1. KAu4In2 in I4/mcm, 197Au Mössbauer spectrum: r²SCAN Au Mössbauer ΔE<sub>Q</sub> -2.18 mm/s, Au-site V<sub>zz</sub> -18.0 ×10²¹ V/m², electric field gradient asymmetry η at the gold nucleus 0.96
2. Rb<sub>4</sub>IrO<sub>6</sub> in R-3c, 193Ir Mössbauer spectrum: r²SCAN Ir Mössbauer ΔE<sub>Q</sub> 3.52 mm/s, Ir-site V<sub>zz</sub> 22.7 ×10²¹ V/m², electric field gradient asymmetry η at the iridium nucleus 0.16
3. Bi<sub>4</sub>Ir<sub>6</sub>O<sub>19</sub> in I23: r²SCAN Bi RMS displacement per axis at 298 K 0.135 angstrom, Ir RMS displacement per axis at 298 K 0.057 angstrom, O RMS displacement per axis at 298 K 0.084 angstrom
4. HfS2 in P63/mmc: r2SCAN + spin-orbit coupling (remark: The undoped crystal's own electrons and holes change the coefficient by 10 μV/K or more up to 10¹⁸ per cm³ at 900 K, and the second set's often at heavier doping and lower temperature too. Those values hang on the gap, and on giving electrons and holes the same relaxation time. r2SCAN usually makes a gap too narrow. HSE06 gives these bands a gap of 1.82 eV) n<sub>i</sub> at 600 K 4.5e+14 cm^-3
5. Ni7SnP2 in I4/mmm: r²SCAN K<sub>0</sub> 193 GPa
6. Sc<sub>3</sub>IrGa<sub>3</sub>Ge<sub>2</sub> in P-62m: r²SCAN Ir-site V<sub>zz</sub> 4.13 ×10²¹ V/m², electric field gradient asymmetry η at the iridium nucleus 0.00
7. YAsTe in Pnma, holes: HSE06 + spin-orbit coupling thermopower S with 1e+21 carriers/cm³ at 900 K 8 uV/K
8. K<sub>4</sub>UO<sub>5</sub> in P-1: r2SCAN + spin-orbit coupling (remark: The holes are so heavy that they may hop rather than move in bands, which the calculation assumes) n<sub>i</sub> at 900 K 5.1e+15 cm^-3